Computed values

We ran SevenNet-l3i5 (machine-learned potential) on ZnGa2S2Se2 in C2 and found that its bulk modulus K is 40 GPa.